First-principles data

Compound	Space group	Theory	Lowest zone-center optical phonon frequency (negative if imaginary) [cm-1]
LiLaMo2O8	I-4	PBE	-147.0